Computed values

## TS(Rh(CH2CHCH2)(CO)2 + SiH4 → Rh(SiH3)(CO)2 + CH3CHCH2, gas-phase silylation), step 1 of 2 along the singlet reaction coordinate
ωB97X-D3(BJ) results
scissile Rh–C bond distance: 2.16 Å
Rh-C Mayer bond order (bond broken by the reaction): 1.70
scissile H–Si bond distance: 1.56 Å
H-Si Mayer bond order (bond broken by the reaction): 0.70
distance between the Rh and Si atoms that become bonded in the reaction: 2.73 Å
MBO(Rh–Si) for the bond formed during the reaction: 0.32

## Rh(CH2CHCH2)3 + AlCl3 → Rh(CH2CHCH2)2Cl + Al(CH2CHCH2)Cl2 (gas-phase ligand exchange)
ωB97X-D3(BJ) results
Rh–C bond distance (reacting bond, first reactant): 2.13 Å
MBO(Rh–C) for the reacting bond in the first reactant: 1.77
Rh partial charge in the first reactant (Hirshfeld scheme): 0.39 e
separation between the Al and Cl atoms of the second reactant's reacting bond: 2.07 Å
Mayer bond index for the Al-Cl bond that reacts in the second reactant: 1.27
Al Hirshfeld charge (reactant 2): 0.54 e

## the transition state of the gas-phase silylation Rh(CH2CHCH2)3 + SiH4 → Rh(CH2CHCH2)2(SiH3) + CH3CHCH2, singlet path
ωB97X-D3(BJ) results
d(Rh–C) of the breaking bond: 2.19 Å
breaking-bond Rh-C MBO: 1.51
d(H–Si) of the breaking bond: 2.21 Å
breaking-bond H-Si MBO: 0.18
length of the forming Rh–Si bond: 2.33 Å
forming-bond Rh-Si Mayer BO: 0.77

## an intermediate of the gas-phase silylation Rh(C2H4)2Cp + SiH4 → Rh(C2H4)2(SiH3) + CpH, singlet, whose only reacting bonds are the old Rh-C and the new Rh-Si
ωB97X-D3(BJ) results
scissile Rh–C bond distance: 2.18 Å
Rh-C Mayer bond order (bond broken by the reaction): 1.14
scissile H–Si bond distance: 2.21 Å
H-Si Mayer bond order (bond broken by the reaction): 0.16
distance between the Rh and Si atoms that become bonded in the reaction: 2.29 Å
MBO(Rh–Si) for the bond formed during the reaction: 0.92

## gaseous Rh(CO)(NH3), name: ammine(carbonyl)rhodium
ωB97X-D3(BJ) results
internuclear separation R(Rh–C): 1.837 Å
internuclear separation R(Rh–N): 2.184 Å
C–Rh–N angle: 180 degrees

## gas-phase silylation Rh(CH2CHCHCH2)Cp + SiH4 → Rh(CH2CHCHCH2)(SiH3) + CpH
ωB97X-D3(BJ) results
Rh–C bond distance (reacting bond, first reactant): 2.20 Å
MBO(Rh–C) for the reacting bond in the first reactant: 1.89
Rh partial charge in the first reactant (Hirshfeld scheme): 0.34 e
separation between the H and Si atoms of the second reactant's reacting bond: 1.48 Å
Mayer bond index for the H-Si bond that reacts in the second reactant: 0.96